r²SCAN gives NaCl-type magnesium telluride (at 2 gigapascals) a mean κ_lat (T = 300 K) of 7.314 W m-1 K-1 and an orientation-averaged phonon thermal conductivity at 300 K for isotopically pure material of 7.490 W m-1 K-1.